Simulation summary

| Formula | Functional | Result |
|---|---|---|
| Fm3̄m Cs₂PbCl₆(111) deposited on P6₃/mmc BN(0001) | r2SCAN+rVV10 with HSE06 band edges | E_v(Cs₂PbCl₆) - E_v(BN) -1.12 eV; E_c(Cs₂PbCl₆) - E_c(BN) -4.22 eV |
| P3̄m1 CaZn₂P₂(0001) deposited on Fd3̄m Si(111) | r2SCAN+rVV10 with HSE06 band edges | E_v(CaZn₂P₂) - E_v(Si) 0.0167 eV; E_c(CaZn₂P₂) - E_c(Si) 0.398 eV |
| F4̄3m InP(110) deposited on I4̄2d CuGaS₂(110) | r2SCAN+rVV10 with HSE06 band edges | E_v(InP) - E_v(CuGaS₂) 0.141 eV; E_c(InP) - E_c(CuGaS₂) -0.660 eV |
| Pnnm FeP₂(010) deposited on I4̄2d CuAlSe₂(103) | r2SCAN+rVV10 with HSE06 band edges | E_v(FeP₂) - E_v(CuAlSe₂) -0.262 eV; E_c(FeP₂) - E_c(CuAlSe₂) -0.958 eV |
| P4/nmm BiOF(001) deposited on Fd3̄m Si(100), coincidence cell 3 | r2SCAN+rVV10 with HSE06 band edges | E_v(BiOF) - E_v(Si) -2.41 eV; E_c(BiOF) - E_c(Si) 0.675 eV |
| P42/mnm GeO2(101) on Pmc21 AlGaN2(010) [wurtzite (10-10)] | r2SCAN+rVV10 with HSE06 band edges | E_v(GeO₂) - E_v(AlGaN₂) -1.37 eV; E_c(GeO₂) - E_c(AlGaN₂) -2.00 eV |
| Fm3̄m CaS(100) deposited on Fd3̄m Si(110), coincidence cell 2 | r2SCAN+rVV10 with HSE06 band edges | E_v(CaS) - E_v(Si) -2.19 eV; E_c(CaS) - E_c(Si) 0.0876 eV |
| P3̄m1 Ba₅Ta₄O₁₅(0001) deposited on Pnma LaYO₃(110) | r2SCAN+rVV10 with HSE06 band edges | E_v(Ba₅Ta₄O₁₅) - E_v(LaYO₃) -1.03 eV; E_c(Ba₅Ta₄O₁₅) - E_c(LaYO₃) -3.04 eV |
| I4₁/amd HfSiO₄(110) deposited on Pnma Ca₂Ge(100) | r2SCAN+rVV10 with HSE06 band edges | E_v(HfSiO₄) - E_v(Ca₂Ge) -5.78 eV; E_c(HfSiO₄) - E_c(Ca₂Ge) 0.813 eV |
| Fm3̄m KH(110) deposited on I4̄2d CuGaS₂(101) | r2SCAN+rVV10 with HSE06 band edges | E_v(KH) - E_v(CuGaS₂) -0.443 eV; E_c(KH) - E_c(CuGaS₂) 1.88 eV |
| Pnma Sr2Si(001) on Cmcm Ta3N5(001) | r2SCAN+rVV10 with HSE06 band edges | E_v(Sr₂Si) - E_v(Ta₃N₅) 2.03 eV; E_c(Sr₂Si) - E_c(Ta₃N₅) 0.584 eV |
| Pnma BiCuS2(001) on Cmcm BaZnOS(010) | r2SCAN+rVV10 with HSE06 band edges | E_v(BiCuS₂) - E_v(BaZnOS) 1.02 eV; E_c(BiCuS₂) - E_c(BaZnOS) -1.15 eV |
| Fm3̄m ZrO₂(111) deposited on Fdd2 PtF₄(100) | r2SCAN+rVV10 with HSE06 band edges | E_v(ZrO₂) - E_v(PtF₄) 0.264 eV; E_c(ZrO₂) - E_c(PtF₄) 1.96 eV |
| P6₃/m Si₃N₄(101̄0) deposited on P4₂/mnm TiO₂(100), coincidence cell 2 | r2SCAN+rVV10 with HSE06 band edges | E_v(Si₃N₄) - E_v(TiO₂) 1.82 eV; E_c(Si₃N₄) - E_c(TiO₂) 4.24 eV |
| P-3m1 HfS2(0001) on P63mc AlN(0001)A | r2SCAN+rVV10 with HSE06 band edges | E_v(HfS₂) - E_v(AlN) 2.75 eV; E_c(HfS₂) - E_c(AlN) -1.05 eV |
| Pmn2₁ Cu₂MgSiS₄(010) deposited on F4̄3m BeSe(111)A | r2SCAN+rVV10 with HSE06 band edges | E_v(Cu₂MgSiS₄) - E_v(BeSe) -0.485 eV; E_c(Cu₂MgSiS₄) - E_c(BeSe) -0.713 eV |